Task: estimate the PBEsol result for the (11-20) surface of KCdSbCl6 (space group P312) (6.8 Å film).
Answer: ionization energy 7.22 eV

Task: estimate the r2SCAN+rVV10 result for the point defect P$_{Se}$ (next to 1 Mn and 2 Pt) in a sheet of MnPt$_{2}$Se$_{6}$ (1 out of 18) (remark: doubtful).
Answer: ionization energy 5.65 eV

Task: estimate the HSE06 result for a (100) film of Rb2CdF2Cl2 (about 9 Å thick (on the ordered crystal's own axes), with Hg for the outermost Cd).
Answer: ionization energy 6.38 eV

Q: What does r²SCAN give for a two-dimensional crystal of PtSe$_{2}$?
A: The ionization energy is 5.96 eV.

Task: estimate the HSE06 result for a (100)-oriented surface of ordered Cd$_{0.2}$Hg$_{0.4}$Zn$_{0.4}$Se (space group I$\bar{4}$m2) (film thickness 4.2 Å).
Answer: ionization energy 5.94 eV

Q: What does r²SCAN give for a (110)-oriented surface of ordered Ga$_{0.5}$In$_{0.5}$As (space group Pmc2$_{1}$) (film thickness 10.7 Å)?
A: The ionization energy is 5.11 eV.

Q: What does HSE06 give for the (010) surface of YAsS (space group Pnma) (3.8 Å film)?
A: The ionization energy is 5.62 eV.

Q: What does HISS give for a slab cut parallel to the (100) plane of Li$_{5}$CuO$_{4}$ (thickness ≈ 10 Å, indices referred to the ordered cell)?
A: The ionization energy is 5.82 eV.

Task: estimate the HSE06 result for a (110)-oriented surface of SrPtO$_{3}$ (space group Cmcm) (film thickness 12.2 Å).
Answer: ionization energy 5.54 eV

Q: What does LDA give for a (010)-oriented surface of LaTeO$_{4}$F (space group C2/m) (film thickness 7.6 Å)?
A: The ionization energy is 7.61 eV.

Task: estimate the HISS+SOC result for the (110) surface of Sr2OTe (space group Cmcm) (4.1 Å film).
Answer: ionization energy 4.51 eV

Task: estimate the TASK result for a (10$\bar{1}$0)-oriented surface of K$_{2}$HfH$_{6}$ (space group P$\bar{6}$2m) (film thickness 5.4 Å).
Answer: ionization energy 3.52 eV

Task: estimate the LDA result for a slab cut parallel to the (11$\bar{2}$0) plane of RbScS$_{2}$ (ca. 10 Å thick).
Answer: ionization energy 4.42 eV

Task: estimate the r2SCAN+D3(BJ)-ATM+SOC result for a (001)-oriented surface of SrAgTaS$_{4}$ (space group P2$_{1}$/m) (film thickness 7.7 Å).
Answer: ionization energy 5.28 eV

Q: What does PBEsol give for a (0001)-oriented surface of Te-I (film thickness 11.9 Å)?
A: The ionization energy is 5.22 eV.
Experimentally, Te (P3121) has an ionisation energy of 4.9 eV (photoemission threshold).

Task: estimate the PBEsol result for a (10-10) film of PbSnS2 (about 8 Å thick ({211} on the underlying cubic axes), with Zn for the outermost Pb).
Answer: ionization energy 4.80 eV

Q: What does HSE06 give for a (010)-oriented surface of BaNiF$_{4}$ (space group Cmc2$_{1}$) (film thickness 14.4 Å)?
A: The ionization energy is 8.13 eV.

Task: estimate the HSE06 result for a (010)-oriented surface of Sc$_{2}$InN$_{3}$ (space group C2/c) (film thickness 4.8 Å).
Answer: ionization energy 4.38 eV

Task: estimate the PBEsol result for a (100)-oriented surface of K$_{2}$CaBr$_{4}$ (space group C2/m) (film thickness 6.1 Å).
Answer: ionization energy 5.98 eV

Q: What does LDA give for the (100) surface of RbAgHgTe2 (space group C2/m) (20.6 Å film)?
A: The ionization energy is 4.07 eV.

Q: What does HSE06+D3 give for a two-dimensional crystal of V$_{2}$CdBr$_{6}$ (space group C2/m) (thickness 1 layer) (remark: not the ground state)?
A: The ionization energy is 6.50 eV.

Q: What does HSE06+D3 give for a two-dimensional crystal of ordered MoS$_{0.5}$Se$_{1.5}$ (space group Pmc2$_{1}$) (2L) (remark: doubtful)?
A: The ionization energy is 5.97 eV.

Q: What does HISS give for a (100)-oriented surface of Cs$_{2}$OsO$_{2}$Cl$_{4}$ (space group I4/mmm) (film thickness 10.8 Å)?
A: The ionization energy is 7.60 eV.

Q: What does LDA give for a (110)-oriented surface of CdTe (space group Pbca) (film thickness 9.0 Å)?
A: The ionization energy is 5.72 eV.
In experiments on CdTe (F-43m), the ionisation energy is 5.78 eV ((110) face, photothreshold).

Task: estimate the PBEsol result for a (110)-oriented surface of β-RbCuC$_{2}$ (film thickness 9.5 Å).
Answer: ionization energy 4.44 eV

Q: What does rVV10 give for a two-dimensional crystal of PoHgSe$_{2}$ (space group C2/m) (2L)?
A: The ionization energy is 4.93 eV.

Task: estimate the TASK result for a two-dimensional crystal of AgGaP$_{2}$S$_{6}$ (space group C2) (thickness 1 layer).
Answer: ionization energy 6.03 eV

Q: What does HSE12 give for a (001)-oriented surface of CrSbS$_{3}$ (space group Pnma) (film thickness 12.5 Å)?
A: The ionization energy is 6.02 eV.

Q: What does rev-vdW-DF2 give for a two-dimensional crystal of SnGeS$_{3}$ (space group P2$_{1}$/c) (thickness 1 layer)?
A: The ionization energy is 5.82 eV.

Q: What does AM05 give for a (110)-oriented surface of Sr$_{2}$OsH$_{6}$ (space group Fm$\bar{3}$m) (film thickness 10.7 Å)?
A: The ionization energy is 3.39 eV.

Q: What does PBEsol+D3(BJ) give for a two-dimensional crystal of ordered SnS$_{1.5}$Se$_{0.5}$ (space group P$\bar{1}$) (thickness 1 layer)?
A: The ionization energy is 6.50 eV.

Task: estimate the LDA result for the (11-20) surface of In3GaP2Sb2 (space group R3m) (10.8 Å film).
Answer: ionization energy 4.98 eV